Simulation summary

C<sub>20</sub>H<sub>10</sub>N<sub>4</sub>O<sub>2</sub> (space group P-1, triclinic)
functional: r2SCAN+rVV10
m<sub>h</sub>* (12° from b*): 1.8 mₑ
hole band mass in a direction inclined at 11° to [100]: 3.6 mₑ

C<sub>13</sub>H<sub>10</sub>Br<sub>2</sub>N<sub>2</sub>O (space group C2/c, monoclinic)
functional: r2SCAN+rVV10
hole mass m<sub>h</sub> at 21 degrees from [101]: 5.5 mₑ
m<sub>h</sub>* (∥ b): 6.2 mₑ
hole mass m<sub>h</sub> at 32 degrees from [10−1]: 41 mₑ

K<sub>2</sub>B<sub>12</sub>F<sub>12</sub> (space group C2/c, monoclinic)
functional: r2SCAN
m<sub>h</sub>* (∥ b): 39 mₑ

Rb<sub>4</sub>LiPu<sub>3</sub>O<sub>12</sub> (space group Fmm2, orthorhombic)
functional: r2SCAN
hole eff. mass (a direction): 3.1 mₑ
m<sub>h</sub>* (∥ b): 20 mₑ